rev-vdW-DF2//r2SCAN+rVV10 gives the reaction Mo(cht)(CO)3 → Mo(cht)(CO)2* + CO* (Mo(cht)(CO)3 = tricarbonyl(cycloheptatriene)molybdenum) on clean (0001) facet of Co (0.84 nm² supercell) (remark: r2SCAN+rVV10 missed its lab check on barriers) an activation barrier from the adsorbed state of 0.22 eV and a ΔE$_{TS}$ (vs. separated reactants) of -2.43 eV.